HSE06 on r2SCAN geometries gives an O atom (bonded to 1 In and 2 Ga; 3.15 Å from the defect) at interstitial H (charge -1; as a hydroxyl; nearest metals Zn at 2.4 Å, Zn at 2.4 Å, Zn at 2.5 Å, Zn at 2.5 Å and Ga at 2.6 Å) in underdense amorphous InGaZnO4 of density 4.75 g/cm³ (remark: such values missed their lab check; a learned potential made the glass; it may ionize in a larger cell; metals trap two of the electrons, and in HSE06 such forms are almost never as stable as charge +1) a quadrupole coupling C_Q of ¹⁷O of 4.13 MHz.